Computed values

formula  space group  system  functional  remark  result
CaPt₅  P6/mmm, hexagonal  -1% biaxial strain in the (11-20) plane  PET-OMat-S (machine-learned potential)  -  cell volume per atom 18.4 Å^3/atom
ordered W₀.₅Mo₀.₅Te₂  -  2D sheet, +0.75% uniaxial strain in its plane, at right angles to a shortest lattice vector  PBE  -  ionization potential 4.78 eV
W₂SeO₉  Cmmm, orthorhombic  -  MACE-MPA-0 (machine-learned potential)  -  cell volume per atom 14.7 Å^3/atom
β-Sn3N4  P63/m  -  PBE  doubtful: the gap is so narrow that the bands may be inverted  directional harmonic mean hole mass ⟨1/m_h*⟩⁻¹ 2.599 mₑ
Ni₃Tl₂S₂  R-3m, rhombohedral  -  PET-OMAD-S (machine-learned potential)  -  cell volume per atom 16.6 Å^3/atom
IrAuZn₂Ge₂  R3m, rhombohedral  -  r2SCAN  doubtful: it includes the strain energy of another functional's geometry  E_f -0.14 eV/atom
Sr₂SbPO₆  Fm-3m, cubic  -  PBE  -  crystallographic density D_x 5.539 g cm⁻³; mean NN distance 2.016 Å; a 7.981 Å; average nearest-neighbor distance at the 12-coordinate Sr site 2.832 Å
indium (In)  C2/m, monoclinic  -  PBE  -  average nearest-neighbor distance at the 6-coordinate In site 3.276 Å